monoclinic HfO2 (P21/c), W on Hf's site next to a vacancy of O, charge +2, spin 1, on the O site with 3 Hf at a mean 2.08 Å, about C1 symmetry
functional: PBEsol on HSE06 geometries
spin population summed over all Hf atoms: 0.21 electrons
spin population summed over all O atoms: 0.57 electrons
spin population summed over all W atoms: 1.22 electrons